copper (Fm3̄m), Si_Cu–Cl_Cu defect pair, 4.53 Å pair in a 108-site cell, parent sites 4.37 Å apart, 2 host atoms common to both first shells; RPBE on rescaled r2SCAN geometries (remark: the same calculation in r2SCAN missed its lab check on indium's pairs in Cu and Ag); pair binding energy (positive when binding is favorable): -0.023 eV